Q: What does rev-vdW-DF2 give for AlCl3 adsorbed on Al/Co-terminated CoAl(110) precovered with 6.6 CO per nm² (0.91 nm² cell) (remark: the layer rearranges into a higher form than its reference, and a lower one may exist)?
A: The shortest bond from adsorbate Al to surface Co is 2.32 Å, the shortest bond from adsorbate Al to surface Al is 3.08 Å, the shortest bond from adsorbate Cl to surface Al is 2.63 Å, the shortest bond from adsorbate Cl to surface Co is 2.46 Å and the longest Al-Cl bond length within the adsorbate is 2.28 Å.